Crystal, Case, Method, Remark, "lg(k_des/s⁻¹) for gaseous product desorption, T = 250 °C"
amorphous SiO2 with 4.1 OH/nm², "reaction O-H* + Ru(EtCp)2 → O-Ru(EtCp)* + EtCpH (Ru(EtCp)2 = bis(ethylcyclopentadienyl)ruthenium) at a full inhibitor layer of hexamethyldisilazane (bound by SiMe3(NHSiMe3) + H* → SiC3H9* + SiC3H11N; 2.8 per nm²), less one molecule per cell,, 10 Pa gas pressure, 1.45 nm² cell", transition-state theory on rev-vdW-DF2//r2SCAN+rVV10, not checked against measurements; one patch of a glass that a learned potential made; the slab has a lower form; with estimated vibrations, 10.9
pristine amorphous HfO2, "reaction [C4H9S]* + Ru(tmm)(CO)3 → [C4H9S]Ru(tmm)(CO)2* + CO (Ru(tmm)(CO)3 = tricarbonyl(trimethylenemethane)ruthenium) at a full inhibitor layer of butanethiol (bound by BuSH → C4H9S* + H*; 0.8 per nm²), 10 Pa gas pressure, 1.19 nm² cell", transition-state theory on optB88-vdW//r2SCAN+rVV10, not checked against measurements; one patch of a glass that a learned potential made; with estimated vibrations, 12.9